Computed values

| formula | symmetry | system | theory | result |
|---|---|---|---|---|
| C₉H₁₀Br₂O | P1̄ | - | r2SCAN+rVV10 | formation energy -0.13 eV/atom |
| Li₂CoCl₄ | P2/m | - | r2SCAN+U | bulk over shear modulus 1.59; longitudinal sound speed 4.38 km/s; transverse sound speed 2.56 km/s; mean sound speed 2.84 km/s; Debye temperature 317 K; minimum lattice thermal conductivity 0.74 W/(m K) |
| CaYPdAg | F4̄3m | - | r2SCAN | plasma frequency 5.85 eV; rms Fermi velocity 6.93 ×10⁵ m/s; resistivity times mean free path 10.2 ×10⁻¹⁶ Ω m² |
| Cd₄SF₆ | P4₂/nmc | - | r2SCAN | electron density of states mass 0.33 m_e; effective density of conduction states at 300 K 4.8e+18 per cm³; distance to the next conduction band 2.27 eV; hole mass 3.8 m_e; hole density of states mass 7.5 m_e; effective density of valence states at 300 K 5.2e+20 per cm³ |
| Ba₂RuOsO₆ | R3̄m | 99Ru Mössbauer parameters | r2SCAN | isomer shift against Ru metal (Ru) -0.59 mm/s; field gradient's asymmetry (Ru) 0.00 |
| NiFe(BO3)2 | R-3 | - | HSE06 | sizes of the largest moments within atomic spheres (Fe) 3.98 μB; sizes of the largest moments within atomic spheres (Ni) 1.51 μB |
| CaY₂Ag | P4mm | - | r2SCAN | absorption of a small sphere in water (400 to 700 nm) 27 μm²/μm³; absorption of a small sphere in water (700 to 1350 nm) 6.9 μm²/μm³ |
| Bi₃Mg₂Nb₃O₁₄ | R3̄m | - | r2SCAN shifted to the HSE06 gap + spin-orbit coupling | refractive index at long wavelengths 2.46; electronic permittivity 6.05; refractive index at 589 nm 2.61; birefringence at long wavelengths 0.146; birefringence at 589 nm 0.198; Abbe number 12 |
| Mg4Rh7Ge6 | Im-3m | - | r2SCAN | elastic constant (C11) 232 GPa; elastic constant (C12) 103 GPa; elastic constant (C44) 56.1 GPa |
| ErCuO₃ | Pbcm | - | r2SCAN | mean Bader charge (Er) 2.24 e; mean Bader charge (Cu) 1.26 e; mean Bader charge (O) -1.17 e |
| V₅MoGe₂ | P4̄m2 | - | r2SCAN | interband ε2 (3 eV) 23; interband ε2 (5 eV) 8.4 |
| K₂NiH₆ | Fm3̄m | - | r2SCAN shifted to the HSE06 gap | onset of direct absorption at 10 per μm 5.03 eV; direct absorption at 589 nm 0.00 per μm; efficiency of an ideal solar cell 0.5 μm thick by direct absorption 0.0 % |